Simulation summary

| compound | symmetry | system | theory | remark | result |
|---|---|---|---|---|---|
| aluminum(III) oxide | - | primary Al recoil, structure: corundum, PKA coordination: 6 O, cell: 190 atoms, temperature: 0 K, recoil angle to [10-10]: ~3°, angle from head-on to a bonded neighbor: 37°, impact parameter: 0.6 Å (Al atom 2.7 Å ahead), recoil energy: 88.7 eV, one trajectory | HSE06 on r2SCAN geometries | not checked against measurements | trajectory maximum of E_pot − E_pot(perfect crystal) 57.53 eV |
| atomic Br adsorbed on Mo/Si-terminated tetragonal MoSi2(110) | - | - | rev-vdW-DF2 | - | closest Br(ads)–Mo(surf) contact 2.55 Å |
| hexagonal intermetallic Al3Ir | P63/mmc | Ir_Al–V_Al defect complex | PBEsol + transition-state theory with r2SCAN vibrations | the same calculation in r2SCAN missed its lab check on diffusion in compounds; a lower path may exist; a lower form of the defect may exist; the crystal distorts easily, so it may depend on the cell | base-10 logarithm of the point-defect diffusivity (cm²/s) at 300 °C for migration within the basal plane -11.7 |
| charge-compensated V-doped monoclinic HfO2 (P21/c) with V on 12.5% of the metal sites and metal vacancies on 3.12% of the metal sites | - | fully relaxed Hf27V4O64 supercell, one special quasi-random structure | r2SCAN+rVV10 | - | average QTAIM atomic charge of V 2.33 e; average QTAIM atomic charge of Hf 2.72 e; average QTAIM atomic charge of O -1.29 e |